Computed values

crystal; system; method; remark; result
the Si adatom on Si-terminated ThSi2-type LaSi2(101); top atoms shifted to the lowest form found in the cut's own cell; RPBE; not checked against measurements; effective formation energy (against the bulk, stoichiometric crystal at 300 °C) 0.18 eV
dissociation of an isolated CClBrI2 molecule into CClI2 and Br⁻ upon capture of a free electron; -; B2GP-PLYP-D3(BJ)//ωB97X-D3(BJ); not checked against measurements; thermochemical threshold energy at 0 K -1.03 eV